Calculated properties

| formula | symmetry | system | method | remark | result |
|---|---|---|---|---|---|
| oxygen vacancy in amorphous In–Ga–Zn–O (In:Ga:Zn = 5:1:6) | - | model 4 (162 atoms/cell), Fermi level at E<sub>C</sub>, reservoir ½O<sub>2</sub> | HSE06 | a learned potential made the glass; not checked against measurements | lowest formation energy plus long-range migration barrier (charge +2) 3.41 eV |
| CH3C(CH3)CH3 adsorbed on Al-terminated RuAl(100) | - | - | rev-vdW-DF2 | - | shortest bond from adsorbate C to surface Al 2.08 Å; C-C bond length within the adsorbate 1.53 Å |
| Ru(0001) (clean surface) | - | reaction NMe3 → C3H8N* + H* (by C-H scission; NMe3 = trimethylamine), slab cell with a surface area of 1.01 nm² | RPBE//r2SCAN+rVV10 | not checked against measurements | reaction energy (from the separated reactants to the adsorbed products, with the surface annealed) -0.16 eV |
| supported Ag_4 cluster on bare m-HfO<sub>2</sub>(-111) | - | lowest-energy isomer identified, without surface reaction | rev-vdW-DF2 | the same calculation in r2SCAN+rVV10 missed its lab check | binding energy per atom against isolated adatoms (positive if bound) 1.01 eV; energy to detach one atom as an isolated adatom 1.60 eV; energy per atom relative to the bulk metal 1.06 eV; binding energy per atom against free atoms (positive if bound) 1.70 eV; energy to split into adsorbed clusters of 2 and 2 atoms 0.47 eV |
| the reaction CHOH* → CH* + OH* on Si-terminated CoSi2(111) | - | - | rev-vdW-DF2 | not checked against measurements | reaction energy (each species adsorbed separately) -0.37 eV |
| W(110) (clean surface) | - | pinacolborane adsorbed, slab cell with a surface area of 1.13 nm² | r2SCAN+rVV10 | - | molecular adsorption energy (negative if bound) -2.27 eV |
| amorphous WO<sub>3</sub> slab model of tungsten native oxide with 4.1 OH/nm² relative to an amorphous SiO<sub>2</sub> slab with 4.1 OH/nm² | - | initial uptake of trichloro(cyclopentadienyl)hafnium with no inhibitor, at 10 Pa precursor | transition-state theory on HSE06-D3(BJ)//r2SCAN+rVV10 (no better than guessing on published processes) | r2SCAN+rVV10 missed its lab check on sticking probabilities; first steps on ideal surfaces, not a film's selectivity; one patch of a glass that a learned potential made; the slab has a lower form; this approach missed its lab check on selectivity; uptake on SiO2 may be too low | log10 of the uptake rate on oxidised W over that on SiO2 (150 °C) 0.3; log10 of the uptake rate on oxidised W over that on SiO2 (250 °C) 0.6; log10 of the uptake rate on oxidised W over that on SiO2 (350 °C) 0.5 |
| gas-phase reaction PMe2(OH) → PMe2 + OH | - | - | ωB97M(2)//PBE0-D3(BJ) | not checked against measurements | bond dissociation enthalpy at 298 K 409.3 kJ/mol |
| supported Mo_2 cluster on a single layer of WS<sub>2</sub> | - | energetically preferred flat adsorption geometry | r2SCAN+rVV10 | - | shortest Mo-Mo distance within the cluster 2.03 Å; shortest distance to a surface S atom 2.59 Å; net Bader charge on the cluster 0.56 e; net Hirshfeld spin moment on the cluster 0.1 μB; adhesion energy against the free cluster frozen in this shape (positive if bound) 1.23 eV |
| CH<sub>3</sub>C(O)CC(CH<sub>3</sub>)O/Ir(211) | - | - | r2SCAN+rVV10//rev-vdW-DF2 | the same calculation in rev-vdW-DF2 missed its lab check | formation energy (against CH4(g), H2O(g) and H2(g)) 3.98 eV |
| InGaZnO4 (R3m) with Lu on 25% of the Zn sites (3.1×10²¹ cm⁻³) | - | crystal with Ga and Zn in separate layers, periodic array of neutral dopants, at the undoped r2SCAN lattice, no spin-orbit coupling | HSE06 on r2SCAN geometries | this method missed its lab check | optical effective mass along c (undoped host with as many electrons in rigid bands) 1.05 m_e; optical effective mass perpendicular to c (undoped host with as many electrons in rigid bands) 0.532 m_e |
| unpassivated Si(100) p(2×2) surface with buckled dimers | - | reaction MoCl5 → MoCl4* + Cl* (dissociative adsorption), lateral cell area of 1.18 nm² | HSE06-D3(BJ)//r2SCAN+rVV10 | not checked against measurements; an electron probably moves on adsorption; the surface has already gained unpaired spins | adsorption energy before reaction (negative if bound) -5.22 eV |
| a 3-atom Mo cluster on bare tetragonal W2N(001), of the β-Mo2N type | - | - | PBEsol | the surface is metastable, as it has a lower form; the same calculation in r2SCAN+rVV10 missed its lab check; reactions weren't searched for, so a lower one may exist | energy of a form that breaks surface bonds, relative to the lowest intact form -1.68 eV |
| wurtzite gallium(III) nitride | P6<sub>3</sub>mc, hexagonal | P replacing N complexed with F replacing N, charge state 0 | r²SCAN | such values missed their lab check | initial-state N 1s binding-energy shift from the perfect crystal (one atom 2.6 Å from the defect's centre) 0.09 eV; initial-state N 1s binding-energy shift from the perfect crystal (mean over 2 atoms 3.2 Å from the defect's centre) -0.31 eV; initial-state N 1s binding-energy shift from the perfect crystal (one atom 3.3 Å from the defect's centre) -0.01 eV; initial-state N 1s binding-energy shift from the perfect crystal (one atom 3.5 Å from the defect's centre) 0.38 eV; initial-state N 1s binding-energy shift from the perfect crystal (one atom 3.9 Å from the defect's centre) 0.05 eV; initial-state N 1s binding-energy shift from the perfect crystal (one atom 4.0 Å from the defect's centre) 0.18 eV |
| TiI4* → TiI3* + I* on Si-terminated C54-TiSi2(111) with 10.3 Cl/nm² preadsorbed | - | slab area 1.36 × 10⁻¹⁴ cm² per cell | harmonic transition-state theory on rev-vdW-DF2 | this method missed its lab check on clean surfaces' barriers; the surface itself rearranges; the layer rearranges into a lower form than its reference; it may split as it lands; the layer has a lower arrangement that the search missed; counts from the reactant's rearranged layer; the top may be too high, as its layer is in a higher form than the reactant's; may include a further rebuilding of the surface; may be too fast, as any rise to the separated fragments isn't counted | log10 of the forward rate constant in s⁻¹ (200 °C) -2.9; log10 of the forward rate constant in s⁻¹ (300 °C) -0.3; log10 of the forward rate constant in s⁻¹ (400 °C) 1.5 |
| reaction Mo(CO)6* → Mo(CO)5* + CO* on Si-terminated tetragonal MoSi2(112) precovered with 2.4 Cl per nm² | - | lateral cell area: 1.65 nm² | rev-vdW-DF2 | - | Mo-C distance in the transition state (breaking bond) 2.48 Å; magnitude of the transition state's imaginary frequency (rigid slab) 100 cm-1; net Bader charge on the adsorbate in the transition state -1.94 e; zero-point correction to the forward barrier -0.06 eV |